Formula & Space group & System & Theory & Remark & Result \\
\hline
InGa$_3$Se$_4$Te$_2$ & #8 & - & HSE06 hybrid DFT & - & calculated max. energy gap near E$_F$ 1.451 eV; calculated HOMO-LUMO gap 1.451 eV \\
BaPb$_2$S$_3$ & #164 & S-site P (next to 3 Ba and 3 Pb), 3.7% P & r2SCAN meta-GGA & - & cell parameter a 4.337 Å; cell parameter along the c axis 10.57 Å; average distance from the dopant site to its 6 nearest neighbors 3.039 Å; change in cell volume per atom -0.176 % \\
MnFe$_2$Ni & #187 & - & GGA-PBEsol & doubtful & aggregate compressional wave velocity V$_P$ 6.948 km/s; polycrystalline transverse sound velocity 3.918 km/s; Debye characteristic temperature from elastic data 599.4 K \\
LuMn2Ge2 & I4/mmm & (100) surface, 7.7 Å film & HSE06 hybrid DFT & doubtful: it includes the strain energy of another functional's geometry & E$_{surf}$ 1.49 J/m^2 \\
Mg$_4$Au$_3$Bi & #166 & Au-site Pt (8-fold site), 8.33% Pt & GGA-PBEsol & - & density of electronic states g(E) within roughly 0.4 eV on either side of the Fermi level 0.284 states/eV per atom \\
NaAg2TlSe2 & P-3m1 & - & SevenNet-0 (machine-learned potential) & without LO-TO splitting & highest phonon wavenumber at q = 0 (without LO–TO splitting) 156 1/cm \\
AuSn$_2$ & #15 & (001) slab, 6.4 Å film & vdW-DF2 & - & vacuum work function 4.59 eV \\
CmO$_2$ & #225 & (311) slab, 9.7 Å film & LDA+U & doubtful & vacuum work function 5.43 eV \\
Sr$_2$CaInN & #123 & Sr-site Hf, 1 in 12 & TM & - & density of electronic states g(E) within roughly 0.4 eV on either side of the Fermi level 0.724 states/eV per atom \\
Ba$_2$CuWO$_6$ & #139 & - & r2SCAN+rVV10 & - & largest local spin magnetic moment μ$_{spin}$ 0.714 μB \\
ScCu$_2$Si & #63 & (001) slab, 6.3 Å film & r2SCAN meta-GGA & - & E$_{surf}$ 1.83 J/m^2 \\
Ru$_2$Co$_3$ & #71 & (001) slab, 12.6 Å film & r2SCAN meta-GGA & - & total magnetic moment per atom 1.56 μB per atom \\